DFT results

crystal; space group; system; method; remark; result
ordered Hf0.5Zr0.5O2; Pc; F-Sc pair (F_O–Sc_Hf), polar orthorhombic phase, Hf and Zr in alternate (001) planes, charge -1, spin 1/2, on the O site with 2 Hf and 1 Zr at a mean 2.11 Å, about C1 symmetry, nucleus: Sc with 6 O at 2.11 to 2.34 Å and 1 F at 2.13 Å, part of the defect, 3.97 Å from the atom with the most spin; HSE06; not checked against measurements; "e²qQ/h of ⁴⁵Sc 12.7 MHz; η_EFG 0.41"
MgO; Fm-3m; F on O's site next to Sc on Mg's site, charge 0, spin 1, about Cs symmetry, nucleus: Sc with 5 O at 2.19 to 2.26 Å and 1 F at 2.34 Å, part of the defect and with the most spin; PBEsol on HSE06 geometries; "not checked against measurements; the ground state is unsure; not a gapped ground state in this method"; e²qQ/h of ⁴⁵Sc 9.98 MHz
4H-silicon carbide; P63mc; Sc-vacancy pair (Sc_Si–V_C), 4H polytype, charge -2, spin 1/2, on the hexagonal site of C and the quasi-cubic site of Si, about Cs symmetry, nucleus: Sc with 4 C at 2.18 to 2.95 Å, part of the defect and with the most spin; r2SCAN on HSE06 geometries; not checked against measurements; e²qQ/h of ⁴⁵Sc -0.59 MHz
ferroelectric orthorhombic hafnium oxide; -; C-Sc pair (C_O–Sc_Hf), charge 0, spin 1/2, on the O site with 3 Hf at a mean 2.10 Å, about C1 symmetry, nucleus: Sc with 6 O at 2.05 to 2.31 Å and 1 C at 2.21 Å, part of the defect, 2.21 Å from the atom with the most spin; r2SCAN on HSE06 geometries; "not checked against measurements; this charge is never the stable one; the electron may be partly the host's own"; e²qQ/h of ⁴⁵Sc 25.1 MHz
wurtzite aluminum nitride; -; Sc-N pair (Sc_Al–N_i), charge 0, spin 1/2, about Cs symmetry, nucleus: Sc with 6 N at 2.03 to 2.78 Å, part of the defect, 2.08 Å from the atom with the most spin; PBEsol on HSE06 geometries; "not checked against measurements; the sign means little, as η is near 1"; e²qQ/h of ⁴⁵Sc -24.9 MHz
monoclinic ZrO2; P21/c; Sc on Zr's site next to a vacancy of O, charge +2, spin 1/2, on the O site with 3 Zr at a mean 2.09 Å, about C1 symmetry, nucleus: Sc with 6 O at 2.04 to 2.17 Å, part of the defect, 2.17 Å from the atom with the most spin; PBEsol on HSE06 geometries; "not checked against measurements; the sign means little, as η is near 1"; e²qQ/h of ⁴⁵Sc -29.1 MHz
hexagonal gallium nitride; -; Sc-N pair (Sc_Ga–N_i), charge 0, spin 1/2, about C1 symmetry, nucleus: Sc with 5 N at 2.01 to 2.16 Å, part of the defect, 2.01 Å from the atom with the most spin; HSE06; not checked against measurements; "e²qQ/h of ⁴⁵Sc 23.1 MHz; η_EFG 0.78"